First-principles data

crystal; case; functional; remark; Arrhenius activation energy of the reaction from the adsorbed state (250 °C) [eV]; log10 of the rate constant of the reaction from the adsorbed state in s⁻¹ (250 °C); log10 of the reverse rate constant in s⁻¹ (250 °C); log10 of the reaction probability per collision (250 °C)
Cu2O(100) with 5.6 bridging OH per nm² (a model of copper's native oxide), carrying the product of Mo(CO)6 → Mo(CO)5* + CO; reaction Mo(CO)5* + H2 → Mo(CO)5(H2) (which leaves the surface), 1.43 nm² supercell, gas pressure 10 Pa; transition-state theory on rev-vdW-DF2//r2SCAN+rVV10; "not checked against measurements; an upper limit"; 0.70; 4.1; 10.0; -8.1